According to r²SCAN, Fe3Co4Si [R-3m] has a formation energy from the elements of -0.31 eV per atom.